Calculated properties

[DFT (PBEsol)] w-BN in P63mc, neutral B vacancy, under +1.5% of biaxial strain in the (0001) plane, 36-atom cell: average outward displacement of the defect's nearest neighbors = 0.165 Å, maximum host-atom displacement = 0.173 Å